DFT results

Compound, Symmetry, Case, Method, Result
SnHfBa2O6, "P4/mmm, no. 123", -, "a calculation of effective masses (r²SCAN on HSE06's structure, without spin-orbit coupling)", hole effective mass in the lightest direction 1.42 m₀; m_h* along the heaviest direction 2.51 m₀; energy separation between the highest and second-highest valence bands at the VBM k-point 0.00 eV; smallest splitting between the lowest and next conduction bands near the conduction band minimum 0.97 eV; smallest energy separation to the next band among states near the valence band maximum 0.00 eV; magnitude of the exchange splitting of the conduction band edge 0.00 eV
orthorhombic W3Lu2O12, -, -, r2SCAN, heat of formation -2.83 eV/atom
ordered LiBr1.5Cl0.5O2, "P1, no. 1", "gap: HSE06, wavelength: 589, thickness: 500", r²SCAN+rVV10 with independent particles and HSE06's gap, high-frequency dielectric constant ε_∞ in the independent-particle approximation 3.42
CsPS2F2, Amm2, -, HSE06, theoretical direct band gap 4.75 eV
ReOsRbO8, "I-4, no. 82", -, r2SCAN, high-frequency dielectric constant 2.35; lowest optical phonon frequency at Γ 31 cm-1; highest phonon frequency at Γ with the non-analytical term correction 1023 cm-1
LiB3, "I4/mcm, no. 140", -, r2SCAN, density 1.76 g/cm^3; energy relative to competing phases -75 meV per atom; energy of cohesion 5.31 eV/atom
RbAgF6, R-3, temperature: 300, r2SCAN, "r2SCAN Boltzmann-transport lattice thermal conductivity κ_l along the best-conducting direction at 300 K 1.01 W/(m K); average lattice thermal conductivity κ_L at 300 K without isotope scattering (Boltzmann transport equation, r2SCAN) 0.79 W/(m K); four-phonon scattering fraction for heat-carrying modes at 300 K from the Boltzmann transport equation with r2SCAN 34 %; mean free path above which phonons carry half of the heat at 300 K (Boltzmann transport, r²SCAN) 4.7 nm"
In2TiF6, P63mc, -, "r²SCAN, static, by perturbation theory", static Kurtz–Perry coefficient d_KP 0.89 pm/V; static SHG coefficient d for parallel polarizations in the optimal direction 1.63 pm/V
Al3VO7, R3, -, r2SCAN, theoretical band gap 3.28 eV
trigonal Mg3As2, -, -, r2SCAN, high-frequency dielectric constant 8.89; minimum optical vibrational frequency 112 cm-1; highest phonon frequency at Γ with the non-analytical term correction 326 cm-1
IrSbP, "P21/c, no. 14", element: Sb, "r²SCAN, harmonic", single-axis r.m.s. atomic displacement √⟨u²⟩ of Sb at T = 298 K (r2SCAN meta-GGA) 0.057 Å
Ba3PCl3, Pm-3m, -, r2SCAN, average volume per atom 37.4 Å³ per atom
CaPt3O4, Pm-3n, -, r2SCAN, total magnetic moment per atom 0.00 μ_B/atom
NaTi3N4, C2/m, -, r2SCAN, average volume per atom 9.9 Å³ per atom
Na2B2F4H4, "Amm2, no. 38", -, r2SCAN, total magnetic moment per atom 0.00 μ_B/atom
BeLiAs, "P4/nmm, no. 129", -, "r²SCAN, of the electrons alone", n 2.843; birefringence magnitude 0.319